According to HSE06, interstitial O near the SiO2/4H-SiC interfaces on both polar faces (model 3) (a-SiO2 on 4H-SiC(0001), Si face, interface 1, 1.0 Å into the SiO2, neighbours 2 Si at q = 0, 2 Si at q = -2) (remark: one site in one model; one charge is only metastable; its rebonding leaves an atom further out short of a bond; the defect moves or rebonds away from this site; this method missed its lab check; includes rebonding) has a vertical -1 → 0 trap level referenced to the VBM of 4H-SiC of 0.45 eV, a structural relaxation energy after vertical charging, q = -1 to q = 0 of 3.87 eV and a mass-weighted displacement ΔQ between charge states 0 and -1 of 6.6 amu^½ Å.

At the HSE06 level, a near-interface carbon interstitial in Al2O3/4H-SiC(0001) (4H-SiC (000-1) C-face/Al2O3, interface 2, 5.4 Å into the 4H-SiC, charge +2 bonded to 1 C and 2 Si, charge -2 bonded to 4 Si) (remark: one site in one model; its depth differs with its charge; this method missed its lab check; includes rebonding) shows a vertical 0 → -1 trap level referenced to the VBM of 4H-SiC of 3.15 eV, a structural relaxation energy after vertical charging, q = 0 to q = -1 of 0.54 eV, a vertical -1 → 0 trap level referenced to the VBM of 4H-SiC of 1.86 eV, a structural relaxation energy after vertical charging, q = -1 to q = 0 of 0.75 eV and a mass-weighted displacement ΔQ between charge states 0 and -1 of 5.3 amu^½ Å.